DFT results

hexagonal cobalt (P63/mmc, hexagonal), C atoms dispersed at random in the lattice interstices, concentration of 3.1 per 100 lattice sites, magnetic moments initialized parallel
functional: DFT (PBEsol)
mean size of an atom's magnetic moment: 1.47 μB
largest size of an atom's magnetic moment: 1.67 μB

hydrogenated amorphous silicon carbonitride (SiCN:H) with 39% H (modelled as Si36N22C28H54), one H2 molecule, at one cell's bottleneck, in a ring of 13 Si, 10 C and 3 N atoms, centred 1.99 Å from the nearest atom of the undisturbed glass, closest contact H to H 2.13 Å
functional: PBE0-D3(BJ) on r2SCAN+rVV10 geometries
remark: not checked against measurements; the glass is a bond-switching model
barrier to permeation (highest point of the easiest path through the glass, relative to the free gas): 0.15 eV
barrier to diffusion (highest point of the easiest path through the glass, relative to the lowest site): 0.31 eV

(32-54) twin boundary of MoP in its WC-type structure
functional: r2SCAN meta-GGA
shortest Mo-Mo distance: 2.82 Å
shortest Mo-P distance: 2.34 Å
shortest P-P distance: 2.13 Å

aqueous Si(OSiH3)(OH)2-OH + HF2⁻ reaction (Si–O cleavage, SiO2 cluster model), with 3 extra explicit water molecules and 1 M etchant, via an associative route
functional: PBE0-D3(BJ)/SMD//B3LYP-D4
remark: this method missed its lab check; the change with temperature is unreliable
log10 of the Eyring rate per bond in s⁻¹ (80 °C, 1 mol/L of etchant): 3.9

Ca3Ni7B2 (R-3m), r2SCAN structure
functional: r2SCAN meta-GGA
product ρλ of resistivity and mean free path (constant mean free path, along a): 49.0 ×10⁻¹⁶ Ω m²
product ρλ of resistivity and mean free path (constant mean free path, along c): 23.0 ×10⁻¹⁶ Ω m²
product ρλ of resistivity and mean free path (constant mean free path, from the conductivity's mean over directions): 35.6 ×10⁻¹⁶ Ω m²

polar orthorhombic HfO2 containing Zr on 50% of the cation sites in a planar arrangement, adjacent cation planes normal to the b axis being filled in turn, unstressed Hf16Zr16O64 supercell, single-domain, long axis labelled 1, positive 3 along the polarization relative to the fluorite parent phase
functional: DFT-LDA
remark: not checked against measurements
elastic constant C11: 419 GPa
elastic constant C22: 408 GPa
elastic constant C33: 389 GPa
elastic constant C23: 137 GPa
elastic constant C13: 133 GPa
elastic constant C12: 170 GPa

gaseous SiI(CH3)3, 10 Pa diluted in 100 Pa N2
functional: unimolecular rate theory on CCSD(T)//PBE0-D3(BJ)
remark: the same calculation in ωB97M-V missed its lab check on main-group rates; faster routes may be missing
log10 of the total one-step unimolecular decomposition rate in s⁻¹ (100 °C): -27.1
log10 of the total one-step unimolecular decomposition rate in s⁻¹ (200 °C): -18.5
log10 of the total one-step unimolecular decomposition rate in s⁻¹ (300 °C): -12.8
log10 of the total one-step unimolecular decomposition rate in s⁻¹ (400 °C): -8.8
temperature at which the total one-step unimolecular decomposition rate reaches 0.01 s⁻¹: 655 °C

zinc oxide, H_i–V_Zn pair, charge 0, spin 1/2, about C1 symmetry, nucleus: Zn with 4 O at 1.94 to 2.00 Å, 2.0 Å from the atom with the most spin, the higher in isotropic coupling's size of 2 such
functional: DD-PBE0 on HSE06 geometries
quadrupole coupling eQVzz/h of ⁶⁷Zn: 17.3 MHz
net spin on the atom (in its Voronoi cell): 0.007 electrons

WH5 + H⁺ + 2e⁻ channel in the electron ionization of gas-phase WH6
functional: CCSD(T)//ωB97X-D3(BJ)
remark: not checked against measurements
thermochemical threshold energy at 0 K: 16.36 eV

Be atom inserted into amorphous InGaZnO4, net charge +2, mean of the cells
functional: DD-PBE0 on r2SCAN geometries
remark: not checked against measurements; a learned potential made the glass; a lower path may be missing
barrier to migrate 10 Å from its lowest site: 2.64 eV

amorphous phase of In-Ga-Zn-O with 10:1:1 cation stoichiometry, In atom (with a share of the trapped electrons; neighbours O at 2.10, 2.19, 2.30, 2.37 and 2.59 Å; nearest metal In at 2.90 Å; 1.7 Å from the defect) at an O vacancy (charge 0; the missing O was bonded to 2 In and 1 Ga; nearest metals In at 1.7 Å, In at 1.8 Å, Ga at 2.2 Å, In at 3.6 Å and Zn at 3.8 Å)
functional: r2SCAN meta-GGA
remark: such values missed their lab check, which had only other elements; a learned potential made the glass; it may ionize in a larger cell
quadrupole coupling C_Q of ¹¹⁵In: -345 MHz
field-gradient asymmetry η: 0.78

gaseous Bi(OH)2⁻, singlet, anion of: dihydroxobismuth
functional: ωB97X-D3(BJ)
Hirshfeld charge on the Bi atom: -0.26 e
Hirshfeld charge on each hydroxo ligand: -0.37 e

amorphous phase of In-Ga-Zn-O with 2:1:1 cation stoichiometry, In atom (bonded to 6 O at 2.08 to 2.36 Å), quenched sample no. 1, free of defects
functional: r2SCAN with semicore states
remark: such values missed their lab check, which had only other elements; a learned potential made the glass
quadrupole coupling C_Q of ¹¹⁵In: 298 MHz

amorphous Ga-Zn oxide (Ga:Zn = 5:1), H atom (neighbours Ga at 1.57 Å (which has 3 O), Ga at 2.08 Å (4 O); nearest O at 2.53 and 2.67 Å) at an O vacancy holding one H (charge 0; as H on metal; the missing O was bonded to 3 Ga; nearest metals Ga at 1.7 Å, Ga at 2.2 Å, Ga at 2.4 Å, Ga at 3.1 Å and Zn at 3.5 Å)
functional: r2SCAN meta-GGA
remark: not checked against measurements; a learned potential made the glass; this form is never the stable one in HSE06
isotropic ¹H hyperfine coupling: 127 MHz
principal ¹H hyperfine value (smallest in size): 122 MHz
principal ¹H hyperfine value (middle in size): 124 MHz
principal ¹H hyperfine value (largest in size): 136 MHz

aqueous etch step in which water breaks the Si-H bond of SiH(SiH3)2-H (cluster model for silicon) with the aid of HF, with 3 extra explicit water molecules and 1 M etchant, via an associative route
functional: ωB97M-V/C-PCM//B3LYP-D4
remark: this method missed its lab check
Gibbs energy of the reactant complex relative to the separated reactants (25 °C): 37.3 kJ/mol
Gibbs energy of the first transition state relative to the separated reactants (Si-O forms and H transfer, 25 °C): 154.5 kJ/mol
Gibbs energy of the intermediate relative to the separated reactants (adduct, 25 °C): 145.2 kJ/mol
Gibbs energy of the product complex relative to the separated reactants (25 °C): -13.7 kJ/mol

SH⁻ formation via V atom loss upon electron attachment to gas-phase V(SH)
functional: ωB97M-V//ωB97X-D3(BJ)
remark: not checked against measurements; a ground state's spin is unsure
thermochemical threshold energy at 0 K: 0.86 eV

Co segregated at the Σ5 (210)[001] symmetric tilt grain boundary in bcc Nb, substitutional for Nb in the GB plane, 0.98 nm² per solute
functional: r2SCAN meta-GGA
remark: this method missed its lab check; the two sides sheared, so it depends on the coverage
segregation energy from a substitutional site in bulk Nb (negative if bound): -0.40 eV

gaseous AlCl2(OtBu), name: (tert-butoxo)dichloroaluminium
functional: ωB97M-V//ωB97X-D3(BJ)
O 2p share of the orbital emptied by vertical ionization: 54 %
C 2p share of the orbital emptied by vertical ionization: 31 %
H 1s share of the orbital emptied by vertical ionization: 5 %
root-mean-square radius of the orbital emptied by vertical ionization: 1.7 Å

amorphous InGaZnO4 (cooled at 270 K/ps), Ga atom (neighbours O at 1.83, 1.86 and 1.87 Å; H at 1.60 Å; nearest metal In at 3.25 Å; 1.6 Å from the defect) at an O vacancy holding one H (charge -1; as H on metal; the missing O was bonded to 2 In, 1 Ga and 1 Zn; nearest metals Zn at 1.8 Å, In at 1.8 Å, Ga at 1.9 Å, In at 2.7 Å and Ga at 3.3 Å)
functional: HSE06 on r2SCAN geometries
remark: such values missed their lab check; a learned potential made the glass; it may ionize in a larger cell; metals trap two of the electrons, and in HSE06 such forms are almost never as stable as charge +1; includes a lasting rearrangement of the glass
quadrupole coupling C_Q of ⁷¹Ga: 18.7 MHz
field-gradient asymmetry η: 0.55

non-crystalline Al2O3 with 7.2 surface OH groups per square nanometer, full inhibitor layer of iodoethane (bound by EtI + H* → C2H5* + HI), 4.5 molecules per nm² in a 1.11 nm² surface cell
functional: rev-vdW-DF2//r2SCAN+rVV10
remark: r2SCAN+rVV10 missed its lab check on layers' densities and losses; one patch of a glass that a learned potential made; the full layer is unfavourable at 200 °C and 100 Pa; the slab has a lower form
mean reaction energy per molecule: 0.33 eV
reaction energy of putting back the most weakly held molecule: 0.36 eV

Ru (P63/mmc), free-standing 0.68 nm thick (11-20) film, 5 atomic layers
functional: r2SCAN meta-GGA
remark: this method missed its lab check on elements' work functions; magnetic here, unlike the bulk, perhaps spuriously
work function: 4.36 eV

4H-SiC (P63mc), C on Si's site next to a vacancy of Si, 4H polytype, charge -1, spin 3/2, on the hexagonal site of Si and the quasi-cubic site of Si, about Cs symmetry
functional: PBEsol on HSE06 geometries
remark: such values missed their lab check; not corrected for spin contamination; values under 150 MHz may be the supercell's
zero-field splitting D (spin-spin part only): 286 MHz
size of the zero-field splitting E (spin-spin part only): 80 MHz

Al(CH3CH(CH2)CH3)2Cl on Al/Co-terminated CoAl(110)
functional: detailed balance with unit sticking on r2SCAN+rVV10//rev-vdW-DF2
remark: the same calculation in rev-vdW-DF2 missed its lab check on binding energies; some starts fell apart, so it may be short-lived; the slab's lower magnetic state isn't used
log10 of the desorption rate constant in s⁻¹ (200 °C): -5.9
log10 of the desorption rate constant in s⁻¹ (300 °C): -1.6
log10 of the desorption rate constant in s⁻¹ (400 °C): 1.4

gaseous SiF(NMe2)⁺, doublet, cation of: (dimethylamido)fluorosilicon
functional: ωB97X-D3(BJ)
zero-point energy: 2.361 eV